Calculated properties

compound & symmetry & case & theory & remark & electron affinity [eV] \\
\hline
LiBiCl$_{4}$ & C2/m, No. 12 & free-standing 2D crystal, 1 layer & PBE+D3(BJ) & - & 4.5 \\
As4S3Se3 & Cm & sheet, 1 layer & DFT-LDA & - & 4.5 \\
Ge2Sb2Se5 & P-3m1 & sheet, 2 layers & rev-vdW-DF2 & - & 4.9 \\
Ge$_{5}$Si(010) slab & Imm2, No. 44 & 6.0 Å film, hydrogen-capped & HSE06@PBE & - & 3.2 \\
GeBiSbTe4 & R3m & 2D slab, 1-layer & rev-vdW-DF2 & doubtful & 5.0 \\
monoclinic LaTaO$_{4}$(001) slab & - & 7.6 Å film & r2SCAN meta-GGA & - & 1.3 \\
CuPt-ordered Al$_{0.5}$Ga$_{0.5}$As(11$\bar{2}$0) slab & R3m, No. 160 & 4.0 Å film & DFT (PBE) & - & 3.7 \\
ordered In$_{0.5}$Ga$_{0.5}$Sb$_{0.5}$As$_{0.5}$(11$\bar{2}$0) slab & P3m1, No. 156 & 4.2 Å film & DFT-LDA & - & 4.1 \\
Sc$_{2}$CSe(11$\bar{2}$0) slab & R$\bar{3}$m, No. 166 & 7.0 Å film & revPBE & - & 2.9 \\
Ga$_{2}$AlP$_{3}$(11$\bar{2}$0) slab & P3m1, No. 156 & 3.9 Å film & DFT-LDA & - & 3.8 \\
Mg$_{2}$PBr(11$\bar{2}$0) slab & R3m, No. 160 & 12.7 Å film & HSE06@PBE & - & 3.9 \\
YAl$_{2}$N$_{3}$(110) slab & Cmc2$_{1}$, No. 36 & 10.0 Å film & HSE06 hybrid DFT & - & 1.5 \\
Hg5SSe2Te2 & R3m & (11-20) surface, 9.0 Å film & DFT (PBE) & - & 4.6 \\
Hf$_{3}$Se$_{5}$S & - & Te$_{\mathrm{S}}$ in a sheet, 1 in 4 & DFT-LDA & - & 5.3 \\
Ge3SSeTe & Cm & (010) slab, 8.0 Å slab & RPBE & - & 3.9 \\
GaAl4Sb5 & R3m & (11-20) surface, 4.4 Å film & DFT-LDA & - & 3.7 \\
Ga$_{6}$PAs$_{5}$(010) slab & Cm, No. 8 & 6.1 Å film & DFT (PBE) & - & 4.7 \\
antifluorite Rb$_{2}$S(111) slab & - & 18.1 Å film & HSE06@PBE & - & 1.0 \\
ordered GaAs$_{0.2}$Sb$_{0.8}$(100) slab & Imm2, No. 44 & 8.7 Å film & DFT (PBE) & - & 4.0 \\
ordered KBr$_{0.5}$I$_{0.5}$(110) slab & P4/mmm, No. 123 & 11.9 Å film & PBE+rVV10L & - & 2.1 \\
ordered Si$_{0.5}$Ge$_{0.25}$Sn$_{0.25}$(11$\bar{2}$0) slab & P3m1, No. 156 & 8.2 Å film, hydrogen-capped & r2SCAN meta-GGA & - & 3.3 \\
InI & Cmcm & (001) surface, 7.0 Å film & DFT (PBE) & - & 3.3 \\
InP & - & (110) thin film, about 10 Å thick, with N for the outermost P & r2SCAN+rVV10 & - & 4.7 \\
zincblende Sn$_{0.5}$Ge$_{0.5}$(110) slab & - & 8.6 Å film, hydrogen-capped & DFT (PBEsol) & - & 3.8 \\